Calculated properties

According to CAM-B3LYP, BeZn3Te4 [P-43m] (+1.5% biaxial strain in the (001) plane) has a calculated band-gap energy of 4.95 eV. According to AM05, TaRuPtCu [Pmmm] has a calculated band-gap energy of 0.00 eV.